crystal & space group & functional & mean plasma frequency [eV] \\
\hline
orthorhombic Al6Ru & Cmcm & r²SCAN, from the Fermi surface & 3.30 \\
SrCdAl3 & I4mm & r²SCAN, from the Fermi surface & 4.37 \\